[r²SCAN] In1 N1 Ti1 Y2 (P4/mmm): formation enthalpy = -1.10 eV/atom
[HSEsol] HfTa3C4 (I4/mmm), neutral Ta vacancy (site 2 of 2), 32-atom cell: density of states N(E) averaged over approximately EF ± 0.4 eV = 0.194 states/eV per atom
[HISS] As1 Sc1 Se1(001) surface (Pnma), film 4.5 angstroms in thickness: ionization energy = 6.09 eV
[GGA-PBEsol] Ag2 Cd1 Se2 Si1 Te2 (Fmm2): atomic volume = 27.7 Å³ per atom
[GGA-PBEsol] Cd1 Cs4 Pb2 Zn1 (C2/m), neutral V_{Zn}, 32-atom simulation cell: M_tot per cell = 0.070 Bohr magnetons, largest on-site spin moment = 0.003 Bohr magnetons
[HSE] UAg2Tl2Se4 (C2/m): total magnetic moment per atom = 0.22 Bohr magnetons per atom
[r2SCAN0] Bi2 Te1 (P-3m1), Sb_{Bi} (site 2 of 3), 1 in every 24 substituted: calculated HOMO-LUMO gap = 0.160 eV
[HSE] Ag2In2GeO6 (C2/m), neutral In vacancy, 33-atom cell: calculated largest energy gap near the Fermi level = 1.359 eV, M_tot per cell = 3 Bohr magnetons, largest on-site spin moment = 0.308 Bohr magnetons